We ran LAK on r²SCAN geometries on an O atom (bonded to 2 In and 1 Ga; 2.55 Å from the defect) at an O vacancy holding one H (charge -1; as H on metal; the missing O was bonded to 1 In and 2 Ga; nearest metals Ga at 1.8 Å, Ga at 2.0 Å, In at 2.4 Å, Ga at 2.8 Å and In at 3.1 Å) in amorphous ternary oxide containing indium and gallium in a mole ratio of 2 to 1 (remark: such values missed their lab check; a learned potential made the glass; it may ionize in a larger cell; metals trap two of the electrons, and in HSE06 such forms are almost never as stable as charge +1) and found that its quadrupole coupling C_Q of ¹⁷O is 4.05 MHz.
When the near-interfacial P_Si defect with H incorporated in Si3N4-on-Si(001) (9.3 Å into the Si from interface 1) is calculated with TASK (remark: one site in one model; shallow levels aren't counted; the passivant doesn't stay bonded at the defect; its depth differs with its charge), the stable charge with the Fermi level at the VBM of Si is 1 e and the stable charge with the Fermi level at the CBM of Si is 0.00 e.
We ran binary-encounter-Bethe (BEB) theory on G0W0 levels//ωB97X-D3(BJ) on gaseous Ir(cod) (name: (1,5-cyclooctadiene)iridium) (remark: not checked against measurements) and found that its total electron-impact ionization cross section at 8 eV is 0.684 Å², its total electron-impact ionization cross section at 10 eV is 2.30 Å², its total electron-impact ionization cross section at 12 eV is 4.45 Å², its total electron-impact ionization cross section at 15 eV is 8.50 Å², its total electron-impact ionization cross section at 20 eV is 15.3 Å² and its total electron-impact ionization cross section at 30 eV is 24.4 Å².
We ran DFT (PBEsol) on perovskite BaTiO3 with 1 Sc for Ti and 1 F for O in 8 formula units (lowest arrangement found, stress-free, space group Cm, pseudocubic axes a ≤ b ≤ c) (remark: not checked against measurements; includes local shifts around the defects) and found that its mean polar displacement of Ti along a is 0.081 Å, its mean polar displacement of Ti along b is 0.081 Å and its mean polar displacement of Ti along c is 0.148 Å.
When non-polar orthorhombic Hf0.5Zr0.5O2 (space group Pbcn) co-doped with 3.12 cat.% Ca and 6.25 cat.% Ta (stress-free, one quasi-random Zr15Hf14Ta2CaO64 cell) is calculated with r2SCAN meta-GGA (remark: not checked against measurements), the energy relative to the polar Pca21 phase is 40.5 meV per formula unit.
When the reaction HF(g) → HF(surface, split or whole) on 0.8 HF nm⁻² on initially bare hexagonal La2O3(0001) (1.20 nm² cell) is calculated with rev-vdW-DF2//r²SCAN+rVV10 (remark: not checked against measurements; a rebuilt layer, which a real surface needn't reach), the mean reaction energy (from zero up to this coverage) is -1.51 eV.
When antipolar o-HfO2 (Pbca) with Ti substituted at 6.25% of the cation sites (clamped to the polar phase's (001) plane at +2% biaxial strain, in its own lowest orientation, one quasi-random Hf30Ti2O64 cell) is calculated with HSE06 on r²SCAN+rVV10 geometries (remark: not checked against measurements), the highest filled level relative to the polar Pca21 film's (aligned at the anions) is -0.08 eV and the lowest empty level relative to the polar Pca21 film's (aligned at the anions) is -0.17 eV.
When the gas-phase oxidative addition Ir(C2H4)(acac) + CH4 → IrH(C2H4)(acac)(CH3) (acac: acetylacetonate) is calculated with transition-state theory with Eckart tunneling on r²SCAN-D4//ωB97X-D3(BJ) (remark: the same calculation in ωB97M-V missed its lab check on rates; in ωB97M-V at 300 °C it's limited by collisions, so only an upper bound; overstated, as the saddle lies below the reactants; may be far slower at low pressure), the log10 of the rate constant in cm³ molecule⁻¹ s⁻¹ (100 °C, high-pressure limit) is -9.2, the log10 of the rate constant in cm³ molecule⁻¹ s⁻¹ (200 °C, high-pressure limit) is -9.2, the log10 of the rate constant in cm³ molecule⁻¹ s⁻¹ (300 °C, high-pressure limit) is -9.2 and the log10 of the rate constant in cm³ molecule⁻¹ s⁻¹ (400 °C, high-pressure limit) is -9.1.
When the band of the symmetric Ru-F stretch of F bonded to three Ru (one mode per cell) at the reacting site before the step WF5* → WF4* + F* (earlier: WF6 dissociates at its bond to F) on clean (0001) surface of ruthenium (1.0 nm² cell) is calculated with r²SCAN+rVV10 (remark: such values missed their lab check in r2SCAN+rVV10), the harmonic wavenumber is 384 cm-1.
When the gas-phase protolysis Mo(NH2)F5 + NH3 → Mo(NH2)2F4 + HF is calculated with CCSD(T)//ωB97X-D3(BJ) (remark: the same calculation in ωB97M-V missed its lab check on transition metals' reaction enthalpies), the reaction enthalpy at 298 K is 8.4 kJ/mol.
We ran optB88-vdW//rev-vdW-DF2 on C–O bond scission in CO* to give C* and O* on Rh(211) at a precoverage of 5.6 C/nm² (1.07 nm² cell) (remark: the same calculation in rev-vdW-DF2 missed its lab check on clean surfaces' barriers; the layer has a lower arrangement that the search missed; the layer rearranges into a lower form than its reference) and found that its energy of the transition state relative to the gas-phase reactant is 0.67 eV and its energy of the transition state less that on the clean surface, both relative to the gas is 1.01 eV.
When Rh(CO) adsorbed on Al/Rh-terminated RhAl(110) precovered with 4.9 AlCl per nm² (1.01 nm² cell) is calculated with RPBE//rev-vdW-DF2 (remark: the same calculation in rev-vdW-DF2 missed its lab check on clean surfaces), the formation energy (against Rh(s), CH4(g), H2O(g) and H2(g)) is 0.18 eV and the change in adsorption energy from the clean surface (positive if weaker) is -1.62 eV.
When an O atom (bonded to 2 Ga and 1 Zn; 3.96 Å from the defect) at interstitial H (charge -1; as a hydroxyl; nearest metals Ga at 2.4 Å, Ga at 2.5 Å, Zn at 2.8 Å, Ga at 2.8 Å and Zn at 3.3 Å) in amorphous Ga-Zn oxide (Ga:Zn = 1:2) is calculated with HSE06 on r²SCAN geometries (remark: such values missed their lab check; a learned potential made the glass; it may ionize in a larger cell; metals trap two of the electrons, and in HSE06 such forms are almost never as stable as charge +1; includes a lasting rearrangement of the glass), the quadrupole coupling C_Q of ¹⁷O is 5.43 MHz.
When the etch step (*O)SiF3 + HF(g) + H2O(g) → *OH + H2O(g) + SiF4(g) (HF breaking the last Si-O back bond, with H2O as the proton's relay; once the site has reacted with 2 HF) on OH-covered SiO2 (101) surface (α-cristobalite model) with 4.9 (Si-O)3Si-OH groups per nm² (1.63 nm² cell) is calculated with transition-state theory on ωB97M-V//r²SCAN+rVV10 (remark: r2SCAN+rVV10 missed its lab check on barriers; the products lie above the transition state), the log10 of the rate constant of crossing the barrier in s⁻¹ (from an intermediate, 25 °C) is -1.3, the log10 of the rate constant of crossing the barrier in s⁻¹ (from an intermediate, 250 °C) is 4.7 and the log10 of the rate constant of crossing the barrier in s⁻¹ (from an intermediate, 600 °C) is 7.9.
We ran HSE06 ΔSCF on r²SCAN+rVV10 geometries on a C atom (bonded to H and 2 C) of intact adsorbed acetylacetone (enol) on hydroxyl-covered m-HfO2(-111) with terminal OH at 2.3/nm², bridging OH at 2.3/nm² and H2O at 2.3/nm² (coverage 0.76 per nm²) (remark: its lab check passed, but had no case like this; at best metastable, as a reacted form is lower) and found that its core-level C 1s binding energy (from the vacuum level of the adsorbate-free surface, calibrated to one measured line) is 290.45 eV.
When the reaction Cl* + H* → HCl(g) (recombinative desorption) at two bonded surface atoms (In-Cl and N-H) on otherwise clean InN(11-20) surface (1.40 nm² cell) is calculated with rev-vdW-DF2//r²SCAN+rVV10 (remark: r2SCAN+rVV10 missed its lab check on barriers; no saddle was found), the activation barrier is 2.41 eV.
We ran r²SCAN on HSE06 geometries on the carbon–carbon complex (C_O–C_Al) in corundum (Al2O3) (charge 0, spin 1/2, about C1 symmetry, nucleus: C with 1 C at 1.34 Å and 2 O at 1.36 to 1.37 Å, part of the defect, 1.34 Å from the atom with the most spin) (remark: in a test radical the isotropic part was over 25% off the all-electron value) and found that its isotropic ¹³C hyperfine coupling a is -42.9 MHz and its axial ¹³C hyperfine coupling b (A∥ = a + 2b) is -4.54 MHz.
We ran HSE06 hybrid DFT on the scandium–aluminum complex (Sc_Hf–Al_Zr) in ZrHfO4 [Pc] (polar orthorhombic phase, Hf and Zr in alternate (001) planes, charge -1, spin 1/2, about C1 symmetry, nucleus: Al with 6 O at 1.92 to 2.00 Å, part of the defect, 1.94 Å from the atom with the most spin) (remark: this charge is never the stable one; the isotropic part lacks core polarization) and found that its principal ²⁷Al hyperfine value (smallest in size) is -23.4 MHz, its principal ²⁷Al hyperfine value (middle in size) is -26.3 MHz and its principal ²⁷Al hyperfine value (largest in size) is -26.6 MHz.
When V_O + N near the interface of amorphous Al2O3 on beta-Ga2O3(-201) (0.7 Å into the amorphous Al2O3 from interface 2) is calculated with r2SCAN meta-GGA (remark: one site in one model; not checked against measurements), the binding energy (positive if bound) relative to a free N atom (charge +1 before and after) is 3.41 eV, the binding energy (positive if bound) relative to a free N atom (charge 0 before and after) is 5.36 eV and the binding energy (positive if bound) relative to a free N atom (Fermi level at the CBM of β-Ga2O3) is 6.81 eV.
We ran LAK on r²SCAN geometries on a Zn atom (bonded to 4 O; 3.89 Å from the defect) at an O vacancy holding one H (charge +1; as H on metal; the missing O was bonded to 2 In and 2 Zn; nearest metals Zn at 1.9 Å, In at 2.0 Å, Zn at 2.3 Å, In at 2.4 Å and Ga at 3.4 Å) in amorphous InGaZnO4 (cooled at 3 K/ps) (remark: such values missed their lab check; a learned potential made the glass) and found that its quadrupole coupling C_Q of ⁶⁷Zn is -24.4 MHz.
When the reaction Al-O + NH3 → Al-NH2 + H-O of one molecule with one Al-O bond in Al3O3N in the amorphous state (at one 1.98 Å bond picked for a low transition state, with the attacked Al bonded to 4 O and 1 N, and the leaving O to 3 Al at angles of 89° and 138° to the bond) is calculated with PBE0-D3(BJ) on r²SCAN+rVV10 geometries (remark: a learned potential made the glass), the calculated gap of the cell at Γ (before the molecule comes) is 5.47 eV and the calculated gap of the cell at Γ (with the molecule beside it, before it reacts) is 5.54 eV.
We ran optB88-vdW//rev-vdW-DF2 on the reaction Mo(CH2CHCH2)Cp(CO)2* + O* → Mo(CH2CCH2)Cp(CO)2* + OH* on Mo(321) precovered with 10.8 O per nm² (1.67 nm² cell) (remark: the same calculation in rev-vdW-DF2 missed its lab check on clean surfaces' barriers; the barrier may be far too high, as the path may not begin at the reactant's lowest pose; the clean surface was searched harder than the layer; it binds differently on the clean surface; the clean surface's cell may differ in width; the clean surface's value is doubtful) and found that its energy of the transition state less that on the clean surface, both relative to the gas is 6.24 eV.
We ran binary-encounter-Bethe (BEB) theory on Hartree-Fock orbitals with an ωB97M-V threshold on gaseous BH3(py) (name: trihydrido(pyridine)boron) (remark: this method missed its lab check) and found that its peak total electron-impact ionization cross section is 14.6 Å².
We ran r2SCAN meta-GGA on mode I cleavage on (100) in cubic LiF [Fm-3m] (cut between atomic planes 1.99 Å apart, with Li and F outermost on both sides) (remark: not checked against measurements; may be a few % off, from the grid) and found that its peak traction (in rigid separation) is 8.89 GPa and its opening at the peak traction is 0.45 Å.
We ran optB88-vdW//rev-vdW-DF2 on CH3NH2 on the Al/Cu-terminated η2-CuAl(001) surface, with a the longest and b the shortest cell axis (remark: the same calculation in rev-vdW-DF2 missed its lab check) and found that its adsorption energy (negative if bound) is -1.38 eV and its formation energy (against CH4(g), NH3(g) and H2(g)) is -0.36 eV.
We ran HSE06 (partly with r²SCAN force constants) + T-matrix and Boltzmann transport on ruthenium on the aluminum site (Ru_Al) in wurtzite AlN [P63mc] (charge -2, 3 unpaired electrons, no free-carrier scattering, 1e20 defects/cm³) (remark: the same calculation in r2SCAN missed its lab check on dopants that give free carriers; leaves out scattering by the defect's spin or reorientation) and found that its mean phonon-defect scattering rate from the mass change alone (2 THz) is 1.2 ns⁻¹, its mean phonon-defect scattering rate from the mass change alone (3 THz) is 9.2 ns⁻¹, its mean phonon-defect scattering rate from the mass change alone (4 THz) is 67 ns⁻¹, its mean phonon-defect scattering rate from the mass change alone (6 THz) is 180 ns⁻¹, its mean phonon-defect scattering rate from the mass change alone (8 THz) is 60 ns⁻¹ and its mean phonon-defect scattering rate from the mass change alone (12 THz) is 65 ns⁻¹.
When a bilayer of GaSe-type GaInS2 (S-Ga-In-S from the bottom) on GaSe in AbbA CaaC stacking (sites lettered from the bottom, anions in capitals, strained to a common lattice) is calculated with DFT-LDA (remark: not checked against measurements), the valence band maximum relative to the vacuum above is -6.163 eV and the conduction band minimum relative to the vacuum above is -4.740 eV.
We ran r²SCAN+rVV10 with HSE06 band edges on Sb on S's site in Ge4Se3S [P-1] (an ordered alloy, with the pure elements as reservoirs) (remark: not checked against measurements) and found that its formation energy with Fermi level in mid gap is 1.42 eV and its most stable charge with Fermi level in mid gap is -1 e.
We ran r2SCAN meta-GGA on Ga segregant at the N-terminated Mo(110)/TiN(111) coincidence interface (most stable site, one solute atom per 0.98 nm², matched at 14:13 surface cells, rotated by 0.8°, TiN strained by 0.2% and -2.7%) (remark: an idealized interface, with no sites tried inside the TiN) and found that its shortest Ga-Mo distance from the solute is 2.68 Å, its Bader charge of the Ga solute is -0.26 e and its Voronoi volume of the Ga solute is 16.3 Å³.
We ran DD-RSH-CAM on an argon interstitial (Ar_i) in c-BP (remark: the carriers may be the host's own; a lower state may be missing; this method missed its lab check) and found that its transition level above valence band (+1/0) is 0.73 eV and its transition level below conduction band (+1/0) is 1.22 eV.
We ran r²SCAN with HSE06 band edges on potassium on the zirconium site (K_Zr) in orthorhombic perovskite ZrPbO3 [Pbam] (with the pure elements as reservoirs) (remark: not converged with the cell's size; not checked against measurements) and found that its formation energy with Fermi level in mid gap is 7.60 eV and its most stable charge with Fermi level in mid gap is -3 e.
We ran DFT (PBEsol) on W substituting for Al at the Σ7 (321)[-111] symmetric tilt grain boundary in CsCl-type RuAl (one solute atom per 1.00 nm²) (remark: not checked against measurements) and found that its segregation energy from a substitutional site in bulk RuAl (negative if bound) (most stable site) is 0.20 eV.